Formula, Case, Method, Remark, Initial-state Ga 1s binding-energy shift (relative to its element's mean in the defect-free film) [eV], Initial-state Ga 1s binding-energy shift (relative to the same atom without the defect) [eV]
amorphous phase of InGaZnO4 (3 K/ps quench), "Ga atom (bonded to 4 O; 2.28 Å from the defect) at interstitial H (charge -1; as a hydroxyl; nearest metals Ga at 2.3 Å, Ga at 2.5 Å, In at 2.7 Å, In at 2.9 Å and Ga at 2.9 Å)", r2SCAN, "not checked against measurements; a learned potential made the glass; it may ionize in a larger cell; metals trap two of the electrons, and in HSE06 such forms are almost never as stable as charge +1; includes a lasting rearrangement of the glass; without the cell's charged background, about 0.2 eV higher per unit of positive charge; with the core hole its sign may differ", 0.32, -0.32